At the r2SCAN+SOC level, Hf4N5 (space group C2/m) shows an average DOS within approximately ±0.2 eV of the Fermi level of 0.171 states/eV per atom. According to SevenNet-l3i5 (machine-learned potential), IrRhSi$_2$ (space group P2$_1$/m) (-1% (010) biaxial strain) has a strain energy per atom of 1.576 meV/atom and a mean in-plane normal stress in the tension-positive convention of -1.715 GPa. According to PET-OMAD-S (machine-learned potential), ZnIn$_2$SnN$_4$ (space group Pm) (remark: without LO-TO splitting) has an ω$_{max}$(Γ) of 606 cm⁻¹. According to r2SCAN+rVV10, Ca$_2$SnI$_6$ (space group R$\bar{3}$m) (remark: doubtful) has a direction-averaged hole mass m$_h$ (harmonic mean) of 1.828 m_0. According to r2SCAN meta-GGA, LiCdBN2 (space group I-4m2) has an electron band mass of 0.45 m_0. According to HSE06 hybrid DFT, WAl$_{12}$ (space group Im$\bar{3}$) (remark: doubtful: it includes the strain energy of another functional's geometry) has a ΔH$_f$ of -0.10 eV per atom. According to DFT (PBEsol), PdPtNi$_2$Ge$_2$ (space group P4mm) has an average DOS within approximately ±0.2 eV of the Fermi level of 0.193 states/eV per atom. At the DFT-LDA level, Nb3MoRu2 (space group P4/mmm) (+1.5% uniaxial strain along [001]) shows an atomic volume of 15.6 A^3/atom. At the HSE06 hybrid DFT level, ordered CdS$_{0.8}$Se$_{0.2}$ (space group I4/m) (uniaxial [001] strain of -1%) shows a theoretical energy gap of 0.94 eV. According to r2SCAN50, C$_6$Br$_6$ (space group P2$_1$/c) (-0.75% (100) biaxial strain) has a theoretical energy gap of 6.23 eV. At the DFT-LDA level, ScHfIrCo (space group F$\bar{4}$3m) ((110)-plane biaxial strain: +2%, cell clamped out of plane) shows a total magnetic moment per atom of 0.12 Bohr magnetons per atom. At the LAK level, RbInI$_4$O$_{12}$ (space group C2) shows a theoretical energy gap of 3.82 eV.